HSE gives CdSnPSb (space group I2₁2₁2₁, #24) a theoretical lowest direct bandgap of 0.332 eV. RS-DDH predicts that KSeO₂H (space group P2₁/m, #11) has a theoretical lowest direct bandgap of 5.172 eV. HSE gives Cd3Zn2Se2Te3 (space group Imm2) (+2% biaxial strain in the (010) plane, other dimensions held) a theoretical lowest direct bandgap of 1.323 eV, a strain energy per atom of 7.734 meV per atom and a half-trace of the in-plane stress tensor (compression negative) of 1.971 GPa. HSE predicts that SnPbMg2SeTe3 (space group Pm) has a theoretical lowest direct bandgap of 1.542 eV.